{"compound": "Mg3SeTe2", "space_group": "P6_3mc, hexagonal", "method": "DFT-PBE", "mean electron mass [electron masses]": 0.20}
{"compound": "ordered Ge0.25Si0.75O2", "space_group": "C2, monoclinic", "method": "GLLB-SC", "mean electron mass [electron masses]": 0.68}
{"compound": "CdB2I8", "space_group": "P-3m1, trigonal", "system": "cell parameters taken from ZnB2I8", "method": "PBE+D3(BJ)", "mean electron mass [electron masses]": 0.58}
{"compound": "ordered W0.25Mo0.75S2", "space_group": "Imm2, orthorhombic", "system": "(010) in-plane biaxial strain of -0.8%", "method": "PBE+D3(BJ)", "remark": "doubtful", "mean electron mass [electron masses]": 0.54}
{"compound": "KLaSiS4", "space_group": "P21/m", "system": "+2.4% biaxial strain in the (001) plane", "method": "DFT-r2SCAN", "mean electron mass [electron masses]": 1.50}
{"compound": "Mg3GaAlO6", "space_group": "R3m, rhombohedral", "system": "uniaxial [0001] strain of +0.5%", "method": "DFT-PBE", "mean electron mass [electron masses]": 0.33}
{"compound": "KLaSn2O6", "space_group": "P4/mmm, tetragonal", "method": "vdW-DF-cx", "mean electron mass [electron masses]": 0.19}
{"compound": "Sc5InAlN7", "space_group": "Cm, monoclinic", "system": "(001) in-plane biaxial strain of -1.6%", "method": "DFT-r2SCAN", "mean electron mass [electron masses]": 0.43}